First-principles data

| Compound | Case | Method | Remark | Result |
|---|---|---|---|---|
| surface dissociation step CH2* + * → CH* + H* on Al/Ru-terminated RuAl(110) | - | harmonic transition-state theory on optB88-vdW//rev-vdW-DF2 | the same calculation in rev-vdW-DF2 missed its lab check on barriers | log10 of the rate constant of the forward reaction in s⁻¹ at 200 °C 11.2; log10 of the rate constant of the forward reaction in s⁻¹ at 300 °C 11.6; log10 of the rate constant of the forward reaction in s⁻¹ at 400 °C 11.8; log10 kb (s⁻¹ per site, unit coverages) at 300 °C 5.4 |
| (101) surface of α-cristobalite SiO2 with 4.9 Q³ silanols/nm² | band of the C-H stretch of CH bonded to two C and Hf (10 modes per cell) at the reacting site after the step O-H* + HfCp2Me2 → O-Hf(C5H5)2Me* + CH4, 1.6 nm² cell | r2SCAN+rVV10 | such values missed their lab check in r2SCAN+rVV10; the product may have lower forms | intensity-weighted centroid of the harmonic frequencies 3231 1/cm; anharmonicity-corrected wavenumber (Morse model) 3107 1/cm; ω_harm (D in place of H) 2400 1/cm |